We ran RPBE//rev-vdW-DF2 on atomic nitrogen overlayer on the iridium (211) surface (cell cross-section 1.09 nm^2) (remark: the surface itself rearranges) and found that its integral formation energy per adsorbate at 11.0 nm⁻², referred to gaseous N2 is 0.62 eV, its integral formation energy per adsorbate at 13.7 nm⁻², referred to gaseous N2 is 0.92 eV, its integral formation energy per adsorbate at 16.4 nm⁻², referred to gaseous N2 is 1.17 eV and its integral formation energy per adsorbate at 17.4 nm⁻², referred to gaseous N2 is 1.25 eV.
When the thermal ALD cycle MoF5 → purge → SiH2I2 → purge for MoSi2 on Si-terminated MoSi2(112) of the tetragonal phase (doses: 10 Pa for 2 s then 100 Pa for 10 s, with 5 s purges) is calculated with a mean-field microkinetic model on r2SCAN+rVV10//rev-vdW-DF2 (worse than guessing on published processes) (remark: this model missed its lab check; growth from the precursor alone may be false; saturation is unsure, as dense layers rebuild the surface; no growth of MoSi2; that may be false, as this functional puts deposition too far uphill; a gap in growth may be false, as a full layer can jam in the model), the net areal density of Mo atoms added per cycle at 300 °C is 0.00 atoms/nm², the net areal density of Si atoms added per cycle at 300 °C is 0.00 atoms/nm², the net areal density of Mo atoms added per cycle at 400 °C is 0.00 atoms/nm² and the net areal density of Si atoms added per cycle at 400 °C is 0.00 atoms/nm².
When aqueous Si-O scission with H2PO4⁻ as the etching species (SiF3-OSi(OH)3 cluster for SiO2) (plus 3 explicit H2O, etchant conc. 1 M, proceeding associatively) is calculated with r2SCAN-D4/SMD//B3LYP-D4 (remark: this method missed its lab check; the change with temperature is unreliable), the log10 of the reaction rate per bond in 1/s from the Eyring equation at 80 °C with 1 M etchant is 7.4 and the log10 of the reaction rate per bond in 1/s from the Eyring equation at 160 °C with 1 M etchant is 8.3.
When Si–N bond cleavage by HF together with H3O⁺ in the silicon nitride cluster model Si(OH)3-NH2 in aqueous solution (3 more waters included explicitly, 1 mol dm⁻³ etchant with its components already associated, proceeds associatively) is calculated with ωB97M-V/SMD//B3LYP-D4 (remark: this method missed its lab check; ωB97M-V's Si-N barriers are far below those from measured etch rates), the Gibbs free energy barrier at 25 °C (largest rise from the reactants or any preceding minimum) is 24.6 kJ/mol and the decadic logarithm of the Eyring–Polanyi rate per bond in s⁻¹ at 25 °C with the pre-formed etchant complex at 1 mol dm⁻³ is 8.5.